DFT results

Within SevenNet-l3i5 (machine-learned potential), the (001) surface of beta-Ga2O3 (C2/m) (16.9 Å film) is found to have a surface energy of 0.99 J/m2.

Within DFT-PBE, a Sn-for-Si substitution (10-fold site) in rhombohedral CoNiSi₄ (R-3m) (1 out of 16) is found to have a lattice constant a of 3.853 Å, a lattice constant c of 18.89 Å, a mean distance from the doped site to its 10 nearest neighbours of 2.641 Å and a change in volume per atom of 3.836 %.

CoAg (P4/nmm) was studied in DFT-PBEsol, where its bulk modulus equals 150 GPa.

the tetragonal SrTiO₃ (100) surface (I4/mcm) (d_slab = 10.9 Å) was studied in DFT (LDA), where its surface energy equals 1.32 J/m2.

the rhombohedral Y₂ScAlO₆ (11-20) surface (R-3) (d_slab = 5.5 Å) was studied in DFT (LDA), where its calculated band gap equals 3.60 eV.

Within DFT-PBE, Fe2C (Pnnm) is found to have a calculated band gap of 0.00 eV.

Within DFT-PBEsol, the orthorhombic TaWN₂ (100) surface (Imm2) (d_slab = 7.3 Å) is found to have a calculated band gap of 0.00 eV.

the β-Zr₂N₂S (11-20) surface (d_slab = 5.4 Å) was studied in DFT (LDA), where its surface energy equals 1.78 J/m2.

the orthorhombic FeB₄ (010) surface (d_slab = 5.3 Å) was studied in r2SCAN+rVV10 (remark: doubtful: it includes the strain energy of another functional's geometry), where its surface energy equals 4.24 J/m2.

Within DFT-PBE, the trigonal AuAg₂ (0001) surface (P-3m1) (d_slab = 21.7 Å) is found to have a density of states within about 0.2 eV of the Fermi level of 0.298 states/eV per atom.

A neutral Pt monovacancy (site 3 of 4) in monoclinic Pt₄GeSi₃ (Pm) (32 atoms per supercell) was studied in DFT-PBEsol, where its density of states within about 0.4 eV of the Fermi level equals 0.259 states/eV per atom.

Within DFT-PBEsol, the orthorhombic MnFeGaBi (100) surface (Pmn2₁) (d_slab = 8.2 Å) is found to have a surface energy of 1.07 J/m2.

A neutral O monovacancy (next to 2 Ge and 1 Sn) in orthorhombic SnGe₂SiO₈ (Cmm2) (24-atom cell, chemical potentials of the pure elements) was studied in DFT-PBE, where its formation energy equals 3.96 eV.

Neutral Hf on the W site in tetragonal HfWO₄ (P4/mmm) (24 atoms per supercell) was studied in DFT-PBE, where its density of states within about 0.4 eV of the Fermi level equals 0.501 states/eV per atom.

Within MACE-MPA-0 (machine-learned potential), the trigonal InAlPAs (11-20) surface (P3m1) (d_slab = 8.1 Å) is found to have a surface energy of 0.43 J/m2.

Neutral S on the Se site in trigonal Sn₃S₂Se (P-3m1) (24 atoms per supercell) was studied in DFT-PBEsol, where its mean outward shift of the defect site's first shell of neighbours equals -0.050 Å and its largest shift of a host atom equals 0.051 Å.

Within r2SCAN+rVV10, a Cl-for-S substitution in tetragonal Cd₂SSe (P4/nmm) (1 out of 8) is found to have a substitution energy of -0.71 eV.

Within SevenNet-l3i5 (machine-learned potential), a neutral As monovacancy in tetragonal Al₃As₂Sb (I-4m2) (54-atom cell, chemical potentials of the pure elements) is found to have a formation energy of 3.35 eV.

A sheet of MoTeSe was studied in revPBE, where its calculated band gap equals 0.00 eV.

the trigonal GeSiCSn (11-20) surface (P3m1) (d_slab = 5.6 Å) was studied in DFT-r2SCAN (remark: doubtful: it includes the strain energy of another functional's geometry), where its surface energy equals 1.13 J/m2.

α-LiAlO₂ (R-3m) was studied in r2SCAN+D4, where its calculated widest gap near the Fermi level equals 7.474 eV and its calculated gap between filled and empty levels equals 7.474 eV.

Within DFT-PBEsol, a sheet of Al7GaTe2Se2S4 is found to have an electron affinity of 3.99 eV.

Within DFT-PBEsol, a 2D sheet of Hf₄Zr₂Se₁₁S is found to have an electron affinity of 5.14 eV.

A neutral Ga monovacancy in zinc-blende GaN (F-43m) (in the nitrogen-rich limit, using a cell of 32 atoms) was studied in DFT (LDA), where its formation energy equals 6.40 eV.